{"formula": "Si: the Si(001) surface with 1 Ge, 1 P and 3 H added, structure 993d68", "xc": "r2SCAN", "relative energy (starting structure = 0) [eV]": -0.37}